DFT results

r2SCAN run on MgY2LaC in P4/mmm finished: field gradient Vzz (C) = -0.04 ×10²¹ V/m²
r2SCAN+rVV10 run on KHg(CN)2Cl·H2O in Pnma finished: field gradient Vzz (Hg) = -86.5 ×10²¹ V/m², field gradient's asymmetry (Hg) = 0.06
r2SCAN run on Pd8PtCu2 in C2/m finished: field gradient Vzz (Pt) = 4.89 ×10²¹ V/m², field gradient's asymmetry (Pt) = 0.30
r2SCAN run on Pt2Ca3Ge3 in Cmcm finished: field gradient Vzz (Pt) = 19.5 ×10²¹ V/m², field gradient's asymmetry (Pt) = 0.27
r2SCAN+rVV10 run on BiPtNi in P-3m1 finished: field gradient Vzz (Pt) = -7.45 ×10²¹ V/m², field gradient's asymmetry (Pt) = 0.00
r2SCAN run on Zn4Ir3 in P6_3/m finished: field gradient Vzz (Ir) = -2.42 ×10²¹ V/m², field gradient's asymmetry (Ir) = 0.29, quadrupole coupling size (Ir) = 47.8 MHz, highest NQR line (Ir) = 24.3 MHz
r2SCAN run on Ir2La5Sb in I4/mcm finished: field gradient Vzz (Ir) = 5.15 ×10²¹ V/m², field gradient's asymmetry (Ir) = 0.97, quadrupole coupling size (Ir) = 102 MHz, highest NQR line (Ir) = 58.2 MHz
r2SCAN run on Mg8PtIn5 in I-4m2 finished: field gradient Vzz (Pt) = 6.15 ×10²¹ V/m², field gradient's asymmetry (Pt) = 0.00
r2SCAN run on AuNi3La2Si4 in P-4m2 finished: field gradient Vzz (Au) = -7.70 ×10²¹ V/m², field gradient's asymmetry (Au) = 0.00
r2SCAN run on Au3AgPd3 in P6_3/m finished: field gradient Vzz (Au) = -2.08 ×10²¹ V/m², field gradient's asymmetry (Au) = 0.77, quadrupole coupling size (Au) = 27.6 MHz, highest NQR line (Au) = 15.1 MHz
r2SCAN run on IrCuZn2 in Pmmn finished: field gradient Vzz (Ir) = -5.60 ×10²¹ V/m², field gradient's asymmetry (Ir) = 0.21, quadrupole coupling size (Ir) = 111 MHz, highest NQR line (Ir) = 55.7 MHz
r2SCAN run on OsPbTl2O6 in R-3 finished: field gradient Vzz (Pb) = 2.82 ×10²¹ V/m², field gradient Vzz (Os) = -1.53 ×10²¹ V/m², field gradient's asymmetry (Os) = 0.00